Computed values

vdW-DF3-opt2 gives tetragonal Nb3Se2 (I4/mmm) a barrier to sliding of 5.48 meV/Å² and a barrier to sliding, at the harder gap if there are two of 5.48 meV/Å².

DFT (r2SCAN) predicts that monoclinic SrS3 (Pc) has a density of 3.03 g/cm³, an energy above competing phases of 30 meV/atom and a cohesive energy of 3.85 eV/atom.

r2SCAN+rVV10 predicts that tetragonal Cu2AlBSe4 (I-4) has a computed band gap of 1.9 eV.

an optimally tuned hybrid (PBE-based) predicts that tetragonal AgCuAl2Te4 (I-4) has a tuned share of exact exchange at short range of 34.0 % and a spread of the Wannier function that it's tuned on of 3.25 Å².

DFT (r2SCAN) predicts that Ca2Rh12Si7 (P-6) has a mean energy of a set of vacancies of 1.59 eV.

r2SCAN+rVV10 gives triclinic C18F16 (P-1) a density of 2.15 g/cm³, an energy above competing phases of 340 meV/atom and a cohesive energy of 5.36 eV/atom.

DFT (r2SCAN) predicts that tetragonal Rb16Hg7TiF32(201) (P4/mmm) (remark: perhaps lowered by a distortion) has a surface energy of 0.1 J/m2.

DFT (r2SCAN) gives rhombohedral Ga2Ti5N3 (R-3m) a volume of 12 Å³/atom.

DFT (r2SCAN) predicts that monoclinic Li5GaGe2O8 (Pc) (elements: metals) has an energy of the cheapest swap of two unlike atoms of 0.13 eV.

DFT (r2SCAN) predicts that Mg2Ag5In (Pbam) has a density of 8.03 g/cm³, an energy above competing phases of 12 meV/atom, a cohesive energy of 2.65 eV/atom and a states at Fermi level of 0.26 per eV per atom.

r2SCAN+U predicts that LiCo2P5O15 (Pc) has a volume of 12 Å³/atom.

r2SCAN+rVV10 gives Ta2Te3 (C2/m) a formation energy of -0.4 eV/atom.

DFT (r2SCAN) gives Ca2Pd6Sb (Fm-3m) a volume of 20 Å³/atom.

r2SCAN+U gives trigonal Mg4Mo2O9 (P-3c1) (no spin) a volume of 10 Å³/atom.

DFT (r2SCAN) predicts that orthorhombic BaTb2MgO5 (Immm) (remark: 4f levels left out) has a computed band gap of 3.5 eV.

DFT (r2SCAN) predicts that rhombohedral Sr2Ir3O8 (R-3m) (remark: the magnetic order is undecided) has a magnetic moment of 0.1 μB/atom.

the study of a defect (r2SCAN+rVV10, against HSE06's band edges, with one trapped carrier's self-interaction removed) gives the point defect N_i in orthorhombic SrCaMgP2 (Cmc2_1) a defect's formation energy in mid-gap, under the growth that favours it of 1.75 eV and an interstitial's formation energy in mid-gap, from its element of 0.44 eV.

HSE06+D3 gives rhombohedral Bi3InTe6 (R3m) a volume of 32 Å³/atom.

DFT (r2SCAN) predicts that orthorhombic Dy2Cd3 (Cmcm) has a mean energy of a set of vacancies of 1.28 eV.

r2SCAN+rVV10 predicts that In2SiTe (I-42d) has a volume of 31 Å³/atom.

DD-r2SCANH with spin-orbit coupling gives cubic Sr6HfO8 (Fm-3m) a computed band gap of 6.4 eV.

DFT (r2SCAN) predicts that tetragonal YSi2 (I4/mmm) has a shear modulus of 36 GPa and a Young's modulus of 94 GPa.

HSE06 (on a learned potential's structures, which DFT didn't relax again where its forces were small, with any size correction from that potential's own relaxations, and in HSE06's lattice) gives orthorhombic Cr2GeO5 (Cmcm) a migration barrier for interstitial Cu along the easiest path, by HSE06 of 0.73 eV.

DFT (r2SCAN) predicts that trigonal Ti6N(0001) (P-31c) has a surface energy of 2.5 J/m2.